BaCaLa (P4/nmm, No. 129) / DFT (r2SCAN) / D(E) averaged from about 0.2 eV below to about 0.2 eV above EF: 1.318 states/eV per atom
La3CoAl3Sn2 (P-62m), (10-10) surface, 12.8 Å film / HSE12s / D(E) averaged from about 0.2 eV below to about 0.2 eV above EF: 0.473 states/eV per atom
ScCo₄Sb₂ (100) surface (P4₂/mnm, No. 136), 7.3 Å slab / BEEF-vdW / D(E) averaged from about 0.2 eV below to about 0.2 eV above EF: 1.062 states/eV per atom / spin polarization around the Fermi energy: -68.49 % / maximum local spin moment: 1.750 Bohr magnetons
La₅Pt₂ (001) surface (C2/c, No. 15), 7.2 Å slab / DFT (r2SCAN) / D(E) averaged from about 0.2 eV below to about 0.2 eV above EF: 1.118 states/eV per atom
Ti₂CrRh (110) surface (P4/mmm, No. 123), 4.2 Å slab / HSE12 / D(E) averaged from about 0.2 eV below to about 0.2 eV above EF: 0.702 states/eV per atom
BaSi₂ (010) surface (C2/m, No. 12), 10.4 Å slab / hybrid DFT (HSE06) / D(E) averaged from about 0.2 eV below to about 0.2 eV above EF: 0.197 states/eV per atom
Pd₃Se₂ (0001) surface (R32, No. 155), 5.2 Å slab / DFT-PBEsol / D(E) averaged from about 0.2 eV below to about 0.2 eV above EF: 1.043 states/eV per atom
Cs₂TaBr₆ (110) surface (Fm3̄m, No. 225), 11.3 Å slab / hybrid DFT (HSE06) (remark: doubtful: the cells may be in different spin or electronic states, so their differences needn't come from the stated change) / D(E) averaged from about 0.2 eV below to about 0.2 eV above EF: 0.562 states/eV per atom
ordered Ta₀.₅Nb₁.₅C (100) surface (Pmn2₁, No. 31), 4.6 Å slab / DFT (r2SCAN) / D(E) averaged from about 0.2 eV below to about 0.2 eV above EF: 0.507 states/eV per atom
NiSe₂ (P3̄m1, No. 164), nanosheet, 2-layer / LDA (VWN) / D(E) averaged from about 0.2 eV below to about 0.2 eV above EF: 0.497 states/eV per atom
MnFe₂Ni (100) surface (I4/mmm, No. 139), 5.2 Å slab / DFT (r2SCAN) / D(E) averaged from about 0.2 eV below to about 0.2 eV above EF: 0.936 states/eV per atom / spin polarization around the Fermi energy: -62.79 % / maximum local spin moment: 3.837 Bohr magnetons
LaNi₄Si₂ (101) surface (I4/mcm, No. 140), 12.8 Å slab / DFT (LDA) / D(E) averaged from about 0.2 eV below to about 0.2 eV above EF: 0.656 states/eV per atom
HfZrCN (112̄0) surface (P3m1, No. 156), 8.0 Å slab / BEEF-vdW / D(E) averaged from about 0.2 eV below to about 0.2 eV above EF: 0.373 states/eV per atom
tr6-CaSi₂ (112̄0) surface, 3.9 Å slab / DFT-PBEsol / D(E) averaged from about 0.2 eV below to about 0.2 eV above EF: 0.471 states/eV per atom
CaYCu₂Ge₂ (112̄0) surface (P3̄m1, No. 164), 6.3 Å slab / DFT-PBEsol / D(E) averaged from about 0.2 eV below to about 0.2 eV above EF: 0.667 states/eV per atom
Au₄Si (C222₁, No. 20) / DFT-PBEsol / D(E) averaged from about 0.2 eV below to about 0.2 eV above EF: 0.115 states/eV per atom